* AlGaSc₂O₆ in P6̄m2, no. 187: PBEsol formation energy -3.1 eV per atom
* Ru₂SrBaO₆ in Imm2, no. 44: PBE formation energy -1.8 eV per atom